Computed values

R-stacked bilayer MoS₂ sliding from the AbA BcB to the AbA CaC configuration, P_⊥ = 8 GPa, sites bottom → top, anions uppercase / rev-vdW-DF2 (remark: not checked against measurements) / maximum interfacial shear stress between the sliding layers: 1918 MPa
parallel bilayer of CdI2-type ZnI2 sliding from AbC AbC to AbC BcA stacking, anion positions in capital letters, lowest atomic plane first / r2SCAN+rVV10 (remark: not checked against measurements; rough, as the fitted sliding curve is poor; the shear stress is rough) / ideal interlayer shear strength for sliding from AbC AbC stacking: 213 MPa